At the DFT (r2SCAN) level, CoPd₆Cu (Fm3̄m, cubic) shows a bulk modulus K of 175 GPa.
According to r2SCAN+U, double perovskite Bi₂NiMnO₆ (P2₁/c, monoclinic) has a magnetization M of 0.50 μB/atom. In experiments on Bi2NiMnO6 (monoclinic double perovskite, C2), the saturation moment per atom is 0.41 μB (ceramic, 5 K, magnetic hysteresis loop).
According to the study of doping limits (r2SCAN, against HSE06's band edges), Ag₂HfF₆ (P6̄2m, hexagonal) has an n-type Fermi-level limit below EC of 2.10 eV.
According to DFT (r2SCAN), ErTi₄N₆ (Cmcm, orthorhombic) (remark: 4f moments left out) has a magnetization M of 0.00 μB/atom.
According to DFT (r2SCAN), CuGe₂As₃ (Cc, monoclinic) has a bulk modulus K of 72 GPa.
According to DFT (r2SCAN), the (0 1 0) surface plane of ZrGe₂ (Cmcm, orthorhombic) (slab: large) has a r2SCAN-calculated hydrogen adsorption energy ΔE_H of -0.11 eV.
According to r2SCAN+rVV10, the (1 5 2) surface plane of InAl₄Sb₅ (Imm2, orthorhombic) has an E_surf of 0.71 J/m^2.
According to DFT (r2SCAN), the (210) surface of NaCuTiS3 (Pnma) has an E_surf of 0.41 J/m^2.
At the hybrid DFT (HSE06) level, La₄B₆O₁₅ (C2/c, monoclinic) shows a computed minimum direct band gap of 6.72 eV.
At the DFT (r2SCAN) level, La2MnN3 (P1) shows an elongation of the crystal's equilibrium form of 1.06, an ECS flatness of 1.05, an area fraction of the dominant facet family in the Wulff shape of 18 %, an average surface energy γ_avg of the Wulff particle of 1.089 J/m^2, a 5 nm particle formation energy of -1.131 eV per atom and a Wadell sphericity of the Wulff polyhedron of 0.91.
According to DD-r2SCANH with spin-orbit coupling, orthorhombic Y₂Mo₃O₁₂ (Pbcn, orthorhombic) has a computed bandgap of 7.52 eV. Measurements on Y2Mo3O12 (phase not stated) find an optical gap of 4.1 eV (undoped, sol-gel sample, absorbs water, optical absorption).
According to DFT (r2SCAN), Gd₁₁YAl₂₀O₄₈ (F222, orthorhombic) (remark: the magnetic order is undecided) has a maximum local moment m_max of 6.87 μ_B, a magnetisation μ0M of 0.09 T and an energy by which FM order is favored over the best competing order of -1 meV per magnetic atom.
According to hybrid DFT (HSE06), Sr4BiRuV6O22 (P1) has a computed bandgap of 1.99 eV.
According to DFT (r2SCAN), B2 NiAl has a bulk modulus K of 178 GPa. When it is measured, the bulk modulus is 166 GPa.
According to r2SCAN+rVV10, ZrTi6Sn4 (P63/mmc) has a computed bandgap of 0.00 eV.
At the DFT (r2SCAN) level, WP (P6̄m2, hexagonal) shows a density of 12.34 g/cm^3, a formation energy ΔEcp relative to the most competing phases of -94 meV atom⁻¹, a cohesive energy (E_coh) of 6.10 eV per atom and a total density of states (TDOS) at EF of 0.36 per eV per atom. In the lab, WP (MnP-type, Pnma) shows a density of 12.3 g/cm³.
According to DFT (r2SCAN), the (102) surface of Bi3SbO7 (P-1) has an ionisation potential from a semi-local functional of 6.41 eV and a semilocal electron affinity χ = E_vac − EC of 3.57 eV.
At the r2SCAN, against HSE06's band edges level, interstitial F (Fᵢ) in FeSi-type RuSi shows a defect donor level below the conduction band edge of 0.12 eV and a min(ET − EV, EC − ET) for the deepest defect level of 0.12 eV.
At the DFT (r2SCAN) level, the (100) surface of Y2Rh2Si (Immm) (remark: on (100), C next to Y, H to Rh and Y) shows an activation barrier Ea for dissociative adsorption of CH₄(g) calculated with the r2SCAN functional of 0.781 eV, a CH₄ dissociation barrier relative to the adsorbed molecule at the r2SCAN level of 0.89 eV, an ETS for CH₄ dissociation in r2SCAN of 0.78 eV and a r²SCAN co-adsorption energy of adjacent CH₄ fragments of -0.16 eV.
According to DFT (r2SCAN), a neutral N vacancy in BaGaN (Cmcm) has a total magnetic moment change ΔM upon vacancy formation of 0.00 μ_B.
According to r2SCAN+rVV10, Ag₂InAlTe₄ (I4̄, tetragonal) has a magnetization M of 0.00 μB/atom.
According to r2SCAN+rVV10, Li₆Ag₂Sn (R3̄m, rhombohedral) has a density of 4.23 g/cm^3, a formation energy ΔEcp relative to the most competing phases of 46 meV atom⁻¹, a cohesive energy (E_coh) of 2.41 eV per atom and a total density of states (TDOS) at EF of 0.38 per eV per atom.
At the DFT (r2SCAN) level, LiPdCd3 (Cmcm) shows a density of 8.38 g/cm^3, a formation energy ΔEcp relative to the most competing phases of 6 meV atom⁻¹, a cohesive energy (E_coh) of 2.12 eV per atom and a total density of states (TDOS) at EF of 0.28 per eV per atom.
According to DFT (r2SCAN), NbGaSi (Cmcm, orthorhombic) has a magnetization M of 0.00 μB/atom.
According to DFT (r2SCAN), La5IrSb2 (Pnma) has an E_f of -1.09 eV per atom.
According to r2SCAN+rVV10, SbSi₄Te₅ (Immm, orthorhombic) (remark: with most of the surface rearranged) has an elongation of the crystal's equilibrium form of 1.03, an ECS flatness of 1.407, an area fraction of the dominant facet family in the Wulff shape of 38 %, an average surface energy γ_avg of the Wulff particle of 0.26 J/m^2, a 5 nm particle formation energy of 0.290 eV per atom and a Wadell sphericity of the Wulff polyhedron of 0.93.
According to hybrid DFT (HSE06), InSbSi2Te6 (P312) has a computed bandgap of 0.56 eV.
According to the study of a defect (r2SCAN, against HSE06's band edges), a Ti vacancy defect (Vac_Ti) in Pb₄Zr₃TiO₁₂ (I4mm, tetragonal) has a formation energy of the defect with the Fermi level at mid-gap, under growth conditions that favour it of 1.41 eV.
According to DFT (r2SCAN), ZrP4O12 (Pbcn) has an E_f of -2.55 eV per atom.
According to DFT (r2SCAN), Sr6Nb7O21 (R-3) has a surface energy for the energetically favored orientation and termination of 0.73 J/m^2.
At the hybrid DFT (HSE06) level, Tl₃LaO₆ (P2₁/m, monoclinic) shows a computed bandgap of 1.26 eV.
At the DFT (r2SCAN) level, Ti5In2 (C2/m) shows an atomic volume of 18.5 A^3/atom.